{"compound": "aluminum nitride (AlN)", "system": "Si-Y pair (Si_Al–Y_Al), q = -1", "method": "r2SCAN", "remark": "such values missed their lab check, which had only other elements", "initial-state Al 2p core-level binding energy shift relative to the pristine crystal for an atom 4.0 Å from the defect center [eV]": -0.62}